First-principles data

* (211)-oriented Al₇Sb₉ surface (space group F4̄3m, cubic): r2SCAN+rVV10 surface formation energy 0.65 J m-2
* (101̄3)-oriented ScNb₄B₆P₂ surface (space group P6̄m2, hexagonal): r2SCAN meta-GGA surface formation energy 2.52 J m-2
* (331)-oriented Ta₂WRu surface (space group Fm3̄m, cubic): r2SCAN meta-GGA surface formation energy 3.35 J m-2
* (112̄0)-oriented Cs₆CdIn₆Sn₆ surface (space group R3̄, rhombohedral): r2SCAN meta-GGA surface formation energy 0.16 J m-2
* (401̄)-oriented Ra₂SiO₄ surface (space group C2/m, monoclinic): r2SCAN meta-GGA surface formation energy 0.46 J m-2
* (103)-oriented HgZnGeS₄ surface (space group I4̄, tetragonal): r2SCAN meta-GGA surface formation energy 0.49 J m-2
* (110)-oriented CaTeO₃ surface (space group Pnma, orthorhombic): r2SCAN meta-GGA surface formation energy 0.55 J m-2
* (112̄3)-oriented Sn₆ON₇ surface (space group R3m, rhombohedral): r2SCAN meta-GGA surface formation energy 1.16 J m-2
* (113)-oriented Ca₂AuIn₈ surface (space group P4/mmm, tetragonal): r2SCAN meta-GGA surface formation energy 0.55 J m-2
* (112̄1)-oriented TaCrGe surface (space group P6̄2m, hexagonal), no spin: DFT (PBEsol) surface formation energy 2.37 J m-2
* (101̄)-oriented Rb₃ReO₅ surface (space group P2₁/c, monoclinic): r2SCAN meta-GGA surface formation energy 0.23 J m-2
* (011)-oriented ordered Cs₂Te₁.₅S₁.₅ surface (space group P1, triclinic): r2SCAN+rVV10 surface formation energy 0.26 J m-2
* (112̄0)-oriented SnSb₂Te surface (space group R3m, rhombohedral): r2SCAN+rVV10 surface formation energy 0.60 J m-2
* (120)-oriented Li₂CuVO₄ surface (space group Pmn2₁, orthorhombic): r2SCAN meta-GGA surface formation energy 0.54 J m-2
* (101̄0)-oriented D019 Ni₃Sn surface, no spin: r2SCAN meta-GGA surface formation energy 1.47 J m-2
* (101̄1)-oriented CaMgTe₂ surface (space group P3̄m1, trigonal): r2SCAN+rVV10 (remark: may be polar) surface formation energy 1.06 J m-2
* Mg2Ti3O8 (space group P-1), (110) surface: r2SCAN meta-GGA surface formation energy 1.00 J m-2
* (001)-oriented Hg₃Re₈Se₁₆ surface (space group P1̄, triclinic): r2SCAN+rVV10 surface formation energy 0.18 J m-2
* (111)-oriented LaCuTeSe surface (space group P2₁/c, monoclinic): r2SCAN+rVV10 surface formation energy 0.72 J m-2
* K3AgAl4O8 (space group P212121), (021) surface: r2SCAN+rVV10 (remark: perhaps lowered by a distortion) surface formation energy 1.47 J m-2
* (011)-oriented orthorhombic BaNi₂P₄ surface, no spin: r2SCAN meta-GGA surface formation energy 0.88 J m-2
* (001)-oriented CoFe₂TeSe₂ surface (space group Pmmn, orthorhombic): r2SCAN meta-GGA surface formation energy 0.05 J m-2
* Co2AlRh3Se2S6 (space group R-3m), (01-12) surface: r2SCAN+rVV10 surface formation energy 1.14 J m-2
* (001)-oriented Sb₂Te₃ surface (space group Pnma, orthorhombic): r2SCAN+rVV10 surface formation energy 0.18 J m-2